Relaxed structures from a DFT study of N in place of O at the 180° domain wall on (21-30) in wurtzite ZnO

They can include metastable forms and reference structures, such as a clean host or a free molecule. Learned potentials proposed many of the starting structures, and made any amorphous part.

The defect with the wall at one place (NO107Zn108, charge -1), relaxed in r2SCAN+rVV10:
216
Lattice="10.3901 0 0 0 8.5351 0 -0.0003 3.0373 28.6637" pbc="T T T"
O 2.856 0.242 0.388
O 8.051 0.243 0.388
Zn 4.885 0.264 0.404
Zn 10.08 0.265 0.404
Zn 7.481 2.05 0.76
O 0.258 2.076 0.756
Zn 2.287 2.05 0.761
O 5.452 2.075 0.756
O 2.849 5.736 1.46
Zn 4.874 5.748 1.483
O 8.044 5.736 1.459
Zn 10.07 5.749 1.482
O 0.275 7.572 1.797
Zn 2.248 7.559 1.786
O 5.468 7.572 1.799
Zn 7.442 7.559 1.783
O 2.867 2.687 2.505
Zn 4.838 2.693 2.503
O 8.062 2.687 2.502
Zn 10.034 2.694 2.502
O 0.269 4.517 2.861
Zn 2.242 4.515 2.856
O 5.464 4.517 2.862
Zn 7.437 4.515 2.852
O 8.056 8.175 3.547
O 2.861 8.175 3.552
Zn 4.83 8.182 3.566
Zn 10.026 8.184 3.563
O 0.264 1.474 3.907
Zn 2.235 1.465 3.919
O 5.458 1.473 3.91
Zn 7.429 1.465 3.914
O 2.86 5.123 4.615
Zn 4.83 5.128 4.63
O 8.055 5.123 4.61
Zn 10.026 5.129 4.629
O 0.264 6.959 4.954
Zn 2.236 6.955 4.969
O 5.457 6.957 4.959
Zn 7.43 6.954 4.961
O 2.86 2.076 5.669
Zn 4.832 2.078 5.681
O 8.055 2.076 5.663
Zn 10.028 2.081 5.677
O 0.264 3.908 6.018
Zn 2.236 3.906 6.036
O 5.459 3.906 6.021
Zn 7.43 3.904 6.027
O 2.861 7.563 6.72
Zn 4.832 7.565 6.734
O 8.056 7.564 6.709
Zn 10.029 7.57 6.726
O 0.266 0.861 7.068
Zn 2.237 0.857 7.093
O 5.46 0.857 7.074
Zn 7.432 0.856 7.083
O 2.865 4.513 7.782
Zn 4.836 4.514 7.797
O 8.06 4.514 7.771
Zn 10.033 4.517 7.796
O 0.271 6.346 8.108
Zn 2.241 6.344 8.149
O 5.462 6.344 8.124
Zn 7.433 6.343 8.13
O 2.869 1.467 8.837
O 8.062 1.465 8.827
Zn 10.036 1.473 8.847
Zn 4.84 1.465 8.853
O 0.272 3.298 9.182
Zn 2.242 3.296 9.211
O 5.47 3.292 9.183
Zn 7.443 3.295 9.198
Zn 4.842 6.948 9.907
O 2.873 6.951 9.891
O 8.067 6.954 9.867
Zn 10.041 6.955 9.889
O 0.279 8.78 10.22
O 5.469 8.777 10.242
Zn 7.441 8.777 10.248
Zn 2.249 8.781 10.266
O 8.084 3.902 10.934
O 2.876 3.904 10.953
Zn 4.845 3.902 10.963
Zn 10.063 3.909 10.981
O 0.284 5.745 11.262
Zn 2.249 5.737 11.337
O 5.489 5.725 11.284
Zn 7.463 5.732 11.298
O 2.883 9.387 12.011
Zn 4.851 9.385 12.024
O 8.072 9.381 11.99
Zn 10.048 9.374 12.006
O 0.287 2.652 12.333
O 5.489 2.677 12.34
Zn 7.462 2.679 12.349
Zn 2.25 2.687 12.386
O 8.064 6.354 13.033
O 2.941 6.34 13.056
Zn 4.894 6.33 13.072
Zn 10.075 6.285 13.11
Zn 2.252 8.138 13.415
O 0.287 8.169 13.389
O 5.486 8.173 13.422
Zn 7.459 8.166 13.415
O 2.942 3.284 14.116
Zn 4.897 3.294 14.125
O 8.067 3.255 14.105
Zn 10.08 3.323 14.138
N 0.285 5.1 14.476
Zn 2.197 5.116 14.481
O 5.545 5.111 14.463
Zn 7.537 5.11 14.468
Zn 10.071 8.726 15.176
O 2.872 8.77 15.182
Zn 4.842 8.775 15.188
O 8.09 8.76 15.18
O 0.257 2.012 15.515
Zn 7.501 2.049 15.499
Zn 2.272 2.072 15.474
O 5.471 2.052 15.517
Zn 4.946 5.749 16.198
Zn 10.086 5.707 16.169
O 2.943 5.757 16.213
O 8.006 5.733 16.258
O 0.24 7.544 16.627
Zn 2.261 7.522 16.558
O 5.471 7.574 16.591
Zn 7.499 7.553 16.58
Zn 0.281 2.701 17.339
O 2.319 2.691 17.357
Zn 5.494 2.68 17.364
O 7.521 2.664 17.375
Zn 2.906 4.498 17.695
O 4.943 4.492 17.733
Zn 8.079 4.48 17.737
O 10.091 4.49 17.768
O 2.329 8.174 18.436
Zn 5.492 8.176 18.442
Zn 0.297 8.183 18.452
O 7.521 8.175 18.457
Zn 2.919 9.999 18.732
O 4.897 10 18.78
Zn 8.136 9.992 18.759
O 10.106 10.011 18.782
Zn 0.344 5.125 19.465
O 2.319 5.122 19.469
Zn 5.532 5.122 19.463
O 7.501 5.122 19.502
O 4.908 6.947 19.844
Zn 8.137 6.945 19.82
Zn 2.934 6.952 19.807
O 10.108 6.95 19.857
Zn 0.35 10.62 20.525
O 2.321 10.609 20.53
Zn 5.541 10.613 20.523
O 7.512 10.61 20.541
Zn 2.944 3.902 20.864
O 4.914 3.903 20.893
Zn 8.147 3.899 20.88
O 10.116 3.908 20.903
Zn 0.354 7.566 21.595
O 2.324 7.558 21.595
Zn 5.547 7.561 21.586
O 7.517 7.559 21.601
Zn 2.948 9.389 21.921
O 4.921 9.39 21.945
Zn 8.143 9.388 21.929
O 10.117 9.396 21.947
Zn 0.355 4.517 22.645
O 2.327 4.512 22.642
Zn 5.548 4.512 22.636
O 7.519 4.511 22.652
Zn 2.952 6.339 22.988
O 4.924 6.34 23.004
Zn 8.146 6.338 22.992
O 10.118 6.343 23.011
Zn 0.353 10.001 23.699
O 2.326 9.995 23.7
Zn 5.547 9.998 23.697
O 7.521 9.995 23.706
Zn 2.953 3.289 24.034
Zn 8.149 3.288 24.04
O 4.923 3.293 24.055
O 10.119 3.295 24.059
O 2.326 6.945 24.759
O 7.52 6.945 24.762
Zn 0.356 6.955 24.758
Zn 5.55 6.953 24.753
Zn 2.953 8.773 25.096
O 4.923 8.779 25.114
Zn 8.148 8.772 25.099
O 10.119 8.781 25.116
Zn 0.349 3.904 25.815
O 2.321 3.901 25.803
Zn 5.542 3.903 25.812
O 7.515 3.901 25.806
Zn 2.946 5.725 26.165
O 4.918 5.73 26.165
Zn 8.141 5.724 26.167
O 10.113 5.731 26.168
Zn 0.342 9.395 26.881
O 2.316 9.381 26.865
Zn 5.536 9.394 26.88
O 7.511 9.381 26.866
Zn 2.91 11.205 27.183
O 4.936 11.216 27.206
Zn 8.105 11.205 27.184
O 10.131 11.217 27.208
O 2.333 6.342 27.913
O 7.527 6.343 27.913
Zn 0.304 6.369 27.91
Zn 5.498 6.368 27.909
Zn 2.899 8.155 28.262
O 4.928 8.176 28.278
Zn 8.094 8.154 28.261
O 10.124 8.177 28.278

The defect with the wall at one place (NO107Zn108, charge -1), relaxed in r2SCAN+rVV10:
216
Lattice="10.3901 0 0 0 8.5351 0 -0.0003 3.0373 28.6637" pbc="T T T"
O 2.852 0.245 0.39
O 8.047 0.246 0.389
Zn 4.881 0.267 0.405
Zn 10.076 0.268 0.405
O 0.254 2.079 0.754
Zn 2.283 2.053 0.76
O 5.447 2.079 0.754
Zn 7.476 2.054 0.757
O 2.845 5.739 1.462
O 8.04 5.739 1.459
Zn 4.871 5.75 1.484
Zn 10.066 5.751 1.483
O 0.27 7.575 1.798
Zn 2.244 7.562 1.787
O 5.464 7.575 1.8
Zn 7.438 7.561 1.784
O 2.863 2.69 2.504
Zn 4.834 2.695 2.502
O 8.058 2.69 2.5
Zn 10.03 2.697 2.501
O 0.266 4.519 2.861
Zn 2.238 4.518 2.857
O 5.46 4.519 2.863
Zn 7.433 4.517 2.853
O 8.052 8.177 3.547
O 2.857 8.177 3.553
Zn 4.827 8.184 3.567
Zn 10.023 8.186 3.563
O 0.261 1.476 3.905
Zn 2.232 1.468 3.918
O 5.455 1.475 3.909
Zn 7.426 1.467 3.912
O 2.857 5.125 4.616
Zn 4.827 5.129 4.631
O 8.053 5.125 4.61
Zn 10.024 5.131 4.629
O 0.261 6.96 4.953
Zn 2.234 6.956 4.97
O 5.455 6.959 4.96
Zn 7.427 6.956 4.961
O 2.858 2.078 5.668
Zn 4.83 2.079 5.679
O 8.053 2.078 5.661
Zn 10.026 2.083 5.675
O 0.263 3.908 6.018
Zn 2.234 3.906 6.037
O 5.457 3.907 6.021
Zn 7.429 3.905 6.028
O 2.86 7.563 6.721
Zn 4.832 7.565 6.735
O 8.056 7.565 6.71
Zn 10.029 7.57 6.726
O 0.265 0.862 7.065
Zn 2.237 0.857 7.091
O 5.46 0.858 7.072
Zn 7.432 0.857 7.081
O 2.866 4.512 7.783
Zn 4.837 4.513 7.798
O 8.061 4.513 7.772
Zn 10.034 4.516 7.796
O 0.272 6.346 8.106
O 5.463 6.343 8.125
Zn 7.434 6.342 8.13
Zn 2.242 6.343 8.15
O 2.871 1.467 8.834
O 8.064 1.466 8.823
Zn 10.038 1.474 8.843
Zn 4.842 1.465 8.851
O 0.275 3.298 9.182
Zn 2.245 3.296 9.214
O 5.472 3.292 9.185
Zn 7.446 3.295 9.2
O 2.877 6.948 9.892
Zn 4.846 6.945 9.91
O 8.07 6.952 9.868
Zn 10.044 6.952 9.888
O 0.284 8.777 10.212
O 5.472 8.776 10.236
Zn 7.444 8.775 10.243
Zn 2.253 8.779 10.261
O 8.09 3.9 10.936
O 2.88 3.901 10.956
Zn 4.849 3.901 10.966
Zn 10.069 3.908 10.981
O 0.291 5.744 11.261
Zn 2.255 5.735 11.341
O 5.495 5.723 11.287
Zn 7.469 5.73 11.3
O 2.888 9.384 12.005
Zn 4.855 9.384 12.017
O 8.079 9.381 11.982
Zn 10.054 9.371 11.997
O 0.293 2.647 12.332
O 5.497 2.674 12.342
Zn 2.258 2.682 12.392
Zn 7.471 2.677 12.354
O 8.07 6.351 13.038
O 2.952 6.336 13.06
Zn 4.907 6.326 13.081
Zn 10.082 6.281 13.111
Zn 2.26 8.137 13.41
O 0.294 8.168 13.382
O 5.496 8.175 13.414
Zn 7.469 8.168 13.408
O 8.068 3.248 14.111
O 2.952 3.272 14.12
Zn 4.906 3.293 14.121
Zn 10.081 3.322 14.128
N 0.295 5.095 14.473
Zn 2.206 5.105 14.468
O 5.548 5.111 14.476
Zn 7.54 5.107 14.47
Zn 10.073 8.725 15.163
O 2.882 8.768 15.174
Zn 4.851 8.77 15.176
O 8.094 8.764 15.171
O 0.289 2.013 15.528
Zn 2.254 2.073 15.507
O 5.495 2.054 15.54
Zn 7.47 2.052 15.531
O 2.941 5.727 16.246
Zn 4.897 5.724 16.229
Zn 10.078 5.693 16.178
O 8.067 5.728 16.267
Zn 2.267 7.523 16.54
O 0.25 7.543 16.607
Zn 7.499 7.548 16.558
O 5.472 7.557 16.571
Zn 10.1 2.702 17.242
O 2.852 2.695 17.273
Zn 4.876 2.707 17.258
O 8.066 2.681 17.283
Zn 2.266 4.515 17.598
Zn 7.5 4.491 17.632
O 0.247 4.504 17.681
O 5.471 4.5 17.651
Zn 0.292 8.18 18.431
O 2.326 8.164 18.423
Zn 5.485 8.18 18.416
O 7.515 8.17 18.437
Zn 2.879 9.976 18.769
O 4.912 9.988 18.789
Zn 8.101 9.973 18.785
O 10.123 9.994 18.797
Zn 0.298 5.131 19.509
O 2.33 5.124 19.493
Zn 5.493 5.128 19.494
O 7.521 5.122 19.509
Zn 2.93 6.944 19.8
Zn 8.127 6.943 19.807
O 4.906 6.954 19.833
O 10.099 6.957 19.851
Zn 0.341 10.618 20.523
O 2.313 10.609 20.539
Zn 5.533 10.61 20.514
O 7.505 10.608 20.543
Zn 2.936 3.903 20.864
O 4.909 3.899 20.897
Zn 8.133 3.9 20.877
O 10.103 3.902 20.915
Zn 0.351 7.572 21.59
O 2.321 7.562 21.59
Zn 5.543 7.568 21.579
O 7.513 7.562 21.594
Zn 2.946 9.388 21.931
O 4.918 9.394 21.949
Zn 8.141 9.387 21.934
O 10.112 9.398 21.954
O 2.323 4.511 22.648
Zn 5.544 4.514 22.642
Zn 0.353 4.518 22.653
O 7.513 4.512 22.655
Zn 2.946 6.341 22.981
O 4.919 6.344 22.997
Zn 8.141 6.341 22.984
O 10.114 6.346 23.005
Zn 0.349 10.003 23.703
O 2.323 9.997 23.705
Zn 5.544 10.001 23.699
O 7.517 9.998 23.707
Zn 2.95 3.291 24.039
Zn 8.145 3.291 24.043
O 4.92 3.295 24.058
O 10.115 3.296 24.064
Zn 5.545 6.955 24.747
O 2.322 6.946 24.755
O 7.516 6.947 24.756
Zn 0.351 6.957 24.753
Zn 2.95 8.773 25.099
O 4.92 8.78 25.116
Zn 8.144 8.773 25.1
O 10.115 8.782 25.119
Zn 0.345 3.907 25.819
O 2.317 3.904 25.807
Zn 5.539 3.906 25.815
O 7.511 3.904 25.809
Zn 2.942 5.729 26.163
O 4.914 5.734 26.163
Zn 8.137 5.729 26.163
O 10.109 5.735 26.166
Zn 0.338 9.397 26.883
O 2.313 9.383 26.867
Zn 5.532 9.396 26.88
O 7.507 9.383 26.867
Zn 2.906 11.207 27.185
O 4.932 11.219 27.208
Zn 8.101 11.207 27.185
O 10.127 11.219 27.21
O 2.329 6.345 27.912
O 7.522 6.346 27.911
Zn 0.3 6.372 27.908
Zn 5.494 6.372 27.906
Zn 2.895 8.157 28.264
O 4.924 8.179 28.279
Zn 8.091 8.157 28.262
O 10.12 8.179 28.279
